First-principles data

| Crystal | Space group | Case | Theory | Remark | Result |
|---|---|---|---|---|---|
| V5Cr3 | P4/mmm, #123 | - | r²SCAN | - | enthalpy of formation 0.03 eV per atom |
| ordered SnS1.6Se0.4 | C2/m, #12 | atomically thin sheet, number of layers: 1 | DFT-LDA | - | ionization potential 6.42 eV |
| SnGe4SSe4 | Cm | neutral O interstitial, 30-atom cell | GGA-PBEsol | - | maximum displacement of a host atom from its unrelaxed position 0.642 angstrom |
| MoPd3 | R-3m | (11-20) surface, 4.1 Å film | vdW-DF-cx | doubtful: it includes the strain energy of another functional's geometry | surface energy σ 2.37 J m-2 |
| FrTlCl3 | Fm-3m, #225 | - | r²SCAN | - | enthalpy of formation -1.55 eV per atom |
| Ba2Sr7 | P-3m1, #164 | (10-11) facet, 10.5 Å slab | WC | - | calculated bandgap energy 0.00 eV |
| ZrMoS2Te2 | P3m1, #156 | neutral S-site vacancy (VS) (next to 3 Mo), 24-site supercell, all Δμ = 0 relative to the elemental phases | SevenNet-0 (machine-learned potential) | doubtful: it includes the strain energy of another functional's geometry | E_form 2.85 eV |
| ordered In0.6Ga0.4As0.4Sb0.6 | I-4m2, #119 | - | HSE | doubtful: it includes the strain energy of another functional's geometry | enthalpy of formation -0.26 eV per atom |
| Mg2Hf2Pt3 | R3m, #160 | substitutional Ag on the Mg site (AgMg) (13-fold site), 1-in-8 replacement | r²SCAN | - | unit-cell parameter a 4.522 angstrom; unit cell dimension c 21.97 angstrom; average of the 13 shortest interatomic distances from the doping site 2.993 angstrom; ΔV/V (per-atom volumes) 0.209 % |
| Ni7Si | Fm-3m, #225 | substitutional In on the Si site (InSi), 1-in-4 replacement | GGA-PBEsol | doubtful: the average over energy may be far from the value at the Fermi level itself, and can even change the other way | spin polarization around the Fermi energy -34.85 % |
| Nb3ON2 | P4/mmm, #123 | - | MACE-MPA-0 (machine-learned potential) | doubtful: the cell and its end members may not have kept one structure | NbO–NbN mixing energy (Pm-3m endmembers as reference) 36.80 meV atom⁻¹ |
| cubic SrTiO3 | Pm-3m | Co substituting for Ti, 1 in 8 | DFT-LDA | - | cell spin magnetic moment 1 Bohr magnetons; highest spin moment of any atom 0.648 Bohr magnetons |
| Cs2SeCl6 | Fm-3m, #225 | (110) facet, 7.3 Å slab | HSE | - | calculated direct band gap 3.915 eV |
| La3YBi3Sb | Amm2, #38 | - | BLYP | - | average DOS within approximately ±0.4 eV of the Fermi level 0.173 states/eV per atom |
| Y3MnAl3SiGe | P-6, #174 | - | MS2 | - | net magnetization 0.24 μB/atom |
| MoAl | P4/nmm | (100) surface, 9.6 Å film | r2SCAN+SOC | - | WF 4.03 eV |